Relaxed structures from a DFT study of the reaction O-SiH2(NEt2)* + OH → O-SiH2(NEtCHMe)* + H2O (hydrogen abstraction by a radical; following O-H* + SiH2(NEt2)2 → O-SiH2(NEt2)* + HNEt2; the grafted Si is bonded to one O of the surface) on α-cristobalite SiO2(101) with 4.9 single silanols per nm²

They can include metastable forms, forms that only their symmetry keeps from distorting, and reference structures, such as a clean host or a free molecule. Many lattices were held, and may come from another functional. Learned potentials proposed many of the starting structures, and made any amorphous part.

A slab (4 C, 26 H, 1 N, 64 O and 33 Si atoms, net moment 1 μB), relaxed in r2SCAN+rVV10 with the first 40 atoms held:
128
Lattice="12.8567 0 0 -2.0524 12.6918 0 0 0 27.5" pbc="T T F"
H 7.08 2.814 6
H 3.353 5.987 6
H -0.375 9.16 6
H 8.755 12.333 6
H 1.73 0.184 6.474
H 10.859 3.357 6.474
H 7.132 6.53 6.474
H 3.405 9.703 6.474
O 5.86 1.102 7.332
O 2.133 4.275 7.332
O 11.262 7.448 7.332
O 7.535 10.621 7.332
Si 6.589 2.542 7.355
Si 2.862 5.715 7.355
Si -0.866 8.888 7.355
Si 8.264 12.061 7.355
Si 2.254 0.294 7.843
O 9.266 0.518 7.774
Si 11.383 3.467 7.843
O 5.539 3.691 7.774
Si 7.656 6.64 7.843
O 1.812 6.864 7.774
Si 3.929 9.813 7.843
O 10.942 10.037 7.774
O 0 2.816 7.898
O 9.129 5.989 7.898
O 5.402 9.162 7.898
O 1.675 12.335 7.898
Si 5.232 0.017 8.345
O 2.383 1.84 8.29
Si 1.505 3.19 8.345
O 11.512 5.013 8.29
Si 10.634 6.363 8.345
O 7.785 8.186 8.29
Si 6.907 9.536 8.345
O 4.058 11.358 8.29
O 7.806 2.577 8.414
O 4.078 5.75 8.414
O 0.351 8.923 8.414
O 9.48 12.096 8.414
Si 9.107 1.721 8.851
O 10.409 2.677 8.865
Si 5.377 4.889 8.854
O 6.679 5.847 8.867
Si 1.652 8.068 8.861
O 2.957 9.02 8.865
Si 10.776 11.238 8.851
O -0.774 12.189 8.868
O 5.281 0.651 9.825
O 1.532 3.828 9.826
O 10.665 7.006 9.823
O 6.902 10.167 9.832
O 5.178 4.283 10.339
O 10.526 10.67 10.342
O 8.927 1.152 10.351
O 1.469 7.537 10.38
O 0.077 2.153 11.232
O 9.169 5.354 11.21
O 1.756 11.655 11.191
Si 4.589 0.383 11.252
Si 0.864 3.57 11.267
Si 9.977 6.758 11.254
O 5.471 8.522 11.302
Si 6.256 9.939 11.292
O 3.555 1.587 11.557
O -0.151 4.78 11.606
O 8.968 7.972 11.587
O 5.253 11.157 11.64
Si 9.398 1.386 11.883
Si 5.643 4.492 11.877
Si 1.918 7.733 11.928
Si 11.041 10.858 11.865
O -0.342 10.23 12.01
O 7.126 3.903 12.127
O 10.86 0.761 12.153
O 9.528 2.954 12.248
O 5.743 6.061 12.226
O 3.386 7.122 12.19
Si 1.172 10.672 12.35
O -1.682 12.42 12.263
O 5.724 0.405 12.407
Si 12.414 1.118 12.376
O 2.023 3.572 12.398
Si 8.666 4.315 12.356
O 11.128 6.751 12.393
Si 4.948 7.453 12.412
O 2.011 9.289 12.369
O 7.441 9.968 12.393
Si 3.339 2.684 12.731
Si -0.398 5.903 12.749
Si 8.743 9.082 12.748
O 8.325 0.637 12.829
O 4.606 3.687 12.829
O 0.857 6.918 12.845
O 10.024 10.068 12.847
Si 5.032 12.294 12.77
O 1.253 11.501 13.745
O -0.197 1.808 13.836
O 8.885 5.019 13.814
O 5.198 8.036 13.905
H 3.2 0.94 14.102
O 3.018 1.895 14.122
H 0.718 1.777 14.154
H 9.79 4.975 14.157
O -0.735 5.176 14.169
H 6.116 8.18 14.174
O 8.395 8.339 14.155
O 4.86 11.592 14.208
H -0.399 4.28 14.293
H 8.693 7.426 14.257
H 1.893 11.238 14.459
H 0.799 9.008 15.148
H 3.656 9.081 15.183
H 1.786 7.631 15.636
C 2.825 9.468 15.763
Si 4.354 11.689 15.752
C 1.573 8.677 15.862
N 2.816 10.876 15.923
H 6.157 0.401 16.148
H 0.854 11.043 16.639
H 5.397 11.045 16.577
H 1.807 12.514 16.732
H 1.112 8.715 16.857
C 1.846 11.432 16.889
C 2.192 11.12 18.337
H 2.285 10.043 18.492
H 3.142 11.582 18.621
H 1.418 11.501 19.008
